Simulation summary

Compound  Symmetry  Case  Functional  Remark  Result
pre-reaction adduct for gas-phase formation of MoF4 and Si(O)(OSiH3)3 from MoOF4 and Si(OSiH3)3  -  doublet; second reactant: a molecular model of an E′ centre, which is a threefold Si with an unpaired electron; surface modeled: silica  r²SCAN-D4//ωB97X-D3(BJ)  not checked against measurements  enthalpy relative to the separated reactants at 298 K -17.9 kJ/mol
HfO2:Sc (Pca2₁, 6.25% cation-site substitution, 1.56% of O sites vacant for charge balance)  -  (111)-oriented film at +1% epitaxial strain, biaxial, one Hf30Sc2O63 special quasirandom structure, uniform switching through the t-phase  r²SCAN+rVV10  the tetragonal structure is distorted  VTS per cation 33.34 Å³; calculated bandgap energy (at the transition state) 4.51 eV
3C-gallium phosphide  -  Zr dopant on a Ga site, charge -1, spin 1, about Td symmetry, nucleus: Zr with 4 P at 2.51 to 2.52 Å, part of the defect and with the most spin  HSE06  hardly checked against measurements for such a metal; much of the isotropic part may be the PAW potential's error; the isotropic part is numerically unsure by about 3 MHz; the orbital term is left out, and may be large; the isotropic part lacks core polarization  zirconium-91 principal hyperfine coupling (smallest in magnitude) 44.1 MHz; A(⁹¹Zr) principal value (middle in magnitude) 44.1 MHz; A(⁹¹Zr) principal value (largest in magnitude) 44.1 MHz
zincblende cadmium telluride  F-43m  As dopant on a Te site neighboring an As dopant on a Te site, charge +2, atom: As with 1 As at 2.45 Å, 2 Cd at 2.63 to 2.86 Å and 1 Te at 2.71 Å, part of the defect  r²SCAN ΔSCF  such values missed their lab check  As 3d BE shift referenced to the arsenic-on-tellurium defect with charge -1 2.20 eV; initial-state component of the As 3d XPS chemical shift, referenced to arsenic substituting for tellurium in the -1 charge state 2.24 eV; final-state component of the As 3d CLS (vs. As_Te with q = -1) -0.04 eV
calcium oxide  Fm-3m  shear plane (111), shear direction [11-2], remaining stresses zero  r2SCAN  past the first instability in r2SCAN  smallest calcium–oxygen separation at maximum stress between atoms that were neighbours at zero strain 2.12 angstrom; max. Ca-O interatomic distance at max. stress (zero-strain neighbor list) 2.81 angstrom
the product complex of the gas-phase ligand exchange Sc(N(CH3)2)3 + AlCl3 → Sc(N(CH3)2)2Cl + Al(N(CH3)2)Cl2  -  singlet  ωB97M-V//ωB97X-D3(BJ)  not checked against measurements  enthalpy relative to the separated reactants at 298 K -352.9 kJ/mol
GaAs (110) surface, bare before adsorption, with 8.9 × 10¹⁴ F atoms/cm² adsorbed  -  reaction F(g) → F(surface), in-plane supercell area: 1.35 nm2  rev-vdW-DF2//r²SCAN+rVV10  r2SCAN+rVV10 missed its lab check on metals; a rebuilt layer, which a real surface needn't reach  cumulative average reaction energy up to this coverage, starting from zero -4.50 eV
bare Cu(111) facet  -  reaction SiCl4 → SiCl3* + Cl* (dissociative adsorption), 0.88 nm² simulation cell  rev-vdW-DF2//r²SCAN+rVV10  not checked against measurements  ΔE_ads before reaction (negative if bound) -0.35 eV; E(product) − E(separated reactants) -1.03 eV
(0001) face of beta-Si3N4 carrying 6.0 NH2 sites and 6.0 NH sites per nm²  -  band of the antisymmetric N-H stretch of hydrogen-bonded NH2 bonded to Si (one mode per cell) at the reacting site after the step N-H* + N-Hf(NH2)3* → (N)2Hf(NH2)2* + NH3 (earlier: HfCl4 binds at N-H and loses Cl as HCl, then NH3 replaces the grafted group's Cl with NH2, releasing HCl (three times)), slab model with a cell area of 1.5 nm²  r²SCAN+rVV10  such values missed their lab check in r2SCAN+rVV10; the product may have lower forms; rough for a hydrogen-bonded group  anharmonic frequency (Morse estimate) 3347 cm-1
zincblende boron nitride  -  vacancy on the B sublattice neighboring an O dopant on a N site, charge +1, spin 3/2, about C3v symmetry, nucleus: N with 4 B at 1.56 to 1.57 Å, 2.41 Å from the atom with the most spin, mean of 6 alike  HSE06  a state with opposed spins is lower; not HSE06's ground state  ¹⁴N principal hyperfine coupling constant (smallest in magnitude) 1.51 MHz; principal component of A(¹⁴N) with the second-largest magnitude 1.54 MHz; principal ¹⁴N hyperfine coupling constant of largest magnitude 4.90 MHz; core-polarization contribution to the ¹⁴N isotropic hyperfine coupling constant -1.02 MHz
reaction Ru(EtCp)2(g) + Al(CH3)3(g) → RuAl(s) + 14/3 CH3CCH(g) + 11/12 C2H4(g) + 7/6 CH4(g)  -  -  optB88-vdW//rev-vdW-DF2  this method missed its lab check, putting depositions too far uphill  ΔEel for the reaction 7.15 eV; free energy change of the reaction at 200 °C, 1 bar of each gas 2.98 eV; free energy change of the reaction at 300 °C, 1 bar of each gas 2.19 eV; free energy change of the reaction at 400 °C, 1 bar of each gas 1.42 eV
thermal ALD of ZrSi2 on Si-terminated ZrSi2(021) (axes c < a < b) from ZrCpCl3, then SiCl4, then H2  -  doses: 10 Pa for 2 s then 100 Pa for 10 s then 100 Pa for 10 s, with 5 s purges  a mean-field microkinetic model on rev-vdW-DF2 (worse than guessing on published processes)  this model missed its lab check; the model has no sink for the precursor's carbon, so any that stays limits growth; some by-products' volatility is assumed; no growth of ZrSi2; that may be false, as this functional puts deposition too far uphill  net Si gain per ALD cycle at a substrate temperature of 300 °C 0.00 atoms/nm²; net Zr gain per ALD cycle at a substrate temperature of 300 °C 0.00 atoms/nm²
SnS-type SiSe monolayer  -  paraelectric phase, on the ferroelectric lattice  LDA  not checked against measurements; the gap closes away from the polar form, so it's sensitive to the k-mesh; the gap closes, so it's sensitive to the k-mesh  energy difference ΔE relative to the polar phase 59.65 meV per 4-atom cell
RhSi  Pnma  In on Rh's site  optB86b-vdW on r²SCAN geometries  not checked against measurements  dissolution energy of In with elemental bulk In and Rh as reference states 2.90 eV
one Cl atom on free-standing graphene with a divacancy whose 4 rim atoms each carry one H  -  -  r²SCAN+rVV10  r2SCAN+rVV10 missed the one such barrier measured  relative energy ΔE at the permeation TS (vs. free atom) 2.55 eV; ETS for penetration relative to ½ Cl2 3.84 eV; TS energy for passing through the layer relative to the pristine-layer adatom 3.43 eV
amorphous In-Ga-Zn oxide (In:Ga:Zn = 5:1:3)  -  O atom (bonded to 1 In, 1 Ga and 1 Zn; 1.68 Å from the defect) at interstitial H (charge +1; as a hydroxyl; nearest metals Ga at 2.3 Å, In at 2.5 Å, Ga at 2.8 Å, In at 2.9 Å and Zn at 3.0 Å)  r2SCAN  not checked against measurements; a learned potential made the glass; includes a lasting rearrangement of the glass; without the cell's charged background, about 0.2 eV higher per unit of positive charge; with the core hole its sign may differ  initial-state O 1s binding energy relative to the average for oxygen in the defect-free film 0.22 eV; initial-state O 1s core-level binding energy shift relative to the same atom in the defect-free structure 0.43 eV
aqueous [Co(C6H15NO3)(H2O)2]²⁺  -  distorted octahedral, quartet, ligand bound by 3 alcohol OH and 1 amine N, protonated at coordinated alcohol O ×3; ligand, in any protonation state: triethanolamine  ωB97M-V/SMD//B3LYP-D4 with no outer waters  -  HOMO level -9.606 eV; ε_LUMO (orbital may be diffuse) 0.534 eV; solvation energy ΔE_solv in implicit solvent -790.9 kJ/mol; total dipole moment (COM origin) 3.60 D
tmm adsorbed on Al-terminated NiAl(100)  -  tmm: trimethylenemethane  optB88-vdW//rev-vdW-DF2  the same calculation in rev-vdW-DF2 missed its lab check  formation energy relative to CH4(g) and H2(g) 1.63 eV
interstitial Cu near the interface of amorphous Al2O3 on amorphous InGaZn4O7  -  1.8 Å into the amorphous Al2O3 from interface 1, bonded to 4 O at charge +3, bonded to 4 O at charge +1  HSE06  one site in one model; shallow levels aren't counted  stable charge state at the VBM of amorphous InGaZn4O7 3 e; defect charge state with the Fermi level at the conduction band edge of amorphous InGaZn4O7 1 e
sinoite (disilicon dinitride oxide)  -  B dopant on a Si site neighboring an Al dopant on a Si site, ground-state configuration in each charge state  DD-r²SCAN  not checked against measurements  relaxation volume for q = +1, EF at the VBM -4.5 Å³; relaxation volume ΔV_rel of the +1 charge state, Fermi energy at the conduction band edge 5.6 Å³
niobium nitride  P-6m2  Pd interstitial  r2SCAN  not checked against measurements  E_sol(Pd) vs. bulk Pd 11.18 eV
AlI3* on Al-terminated Al3Ti(110) precovered with 17.1 Al*/nm²  -  periodic surface cell of 1.4 square nanometres  rev-vdW-DF2  this method missed its lab check on clean surfaces; the surface itself rearranges; an adsorbed state may be short-lived; it may split as it lands  ΔE_ads relative to the clean surface (positive = weaker adsorption) 0.90 eV
O vacancy with added 2 H near the interface of SiO2 on relaxed Si0.25Ge0.75(001)  -  0.0 Å from interface 1 on the amorphous SiO2 side  HSE06  one site in one model; not checked against measurements  binding energy (positive if bound) relative to 2 separate atoms of interstitial H 8.6 Å into the Si0.25Ge0.75 (Fermi level at the VBM of Si0.25Ge0.75) 2.29 eV; binding energy (positive if bound) relative to 2 separate atoms of interstitial H 8.6 Å into the Si0.25Ge0.75 (Fermi level at mid-gap of Si0.25Ge0.75) 2.86 eV; binding energy (positive if bound) relative to 2 separate atoms of interstitial H 8.6 Å into the Si0.25Ge0.75 (Fermi level at the CBM of Si0.25Ge0.75) 2.02 eV
In-Ga-Zn oxide (amorphous, 1:4:1 metal atomic ratio)  -  Zn atom (neighbours O at 1.93, 1.98 and 2.00 Å; H at 1.70 Å; nearest metal Ga at 2.98 Å; 1.7 Å from the defect) at an O vacancy holding one H (charge -1; as H on metal; the missing O was bonded to 2 Ga and 1 Zn; nearest metals Ga at 1.3 Å, Ga at 1.7 Å, Zn at 2.1 Å, Ga at 3.0 Å and Ga at 3.5 Å)  HSE06 on r²SCAN geometries  such values missed their lab check; a learned potential made the glass; metals trap two of the electrons, and in HSE06 such forms are almost never as stable as charge +1  ⁶⁷Zn NMR quadrupolar coupling parameter C_Q -14.3 MHz; electric field gradient asymmetry parameter 0.67